Computed values

the gas-phase ion-pair formation e⁻ + Hf(OtBu)3 → Hf(OtBu)2⁺ + OtBu⁻ + e⁻ by ωB97M-V//ωB97X-D3(BJ) (remark: not checked against measurements) -> thermochemical reaction threshold ΔE(0 K) 9.15 eV
gas-phase dissociative ionization e⁻ + AlCl2(NMe2) → AlCl2⁺ + NMe2 + 2 e⁻ by B2GP-PLYP-D3(BJ)//ωB97X-D3(BJ) (remark: not checked against measurements) -> thermochemical reaction threshold ΔE(0 K) 11.83 eV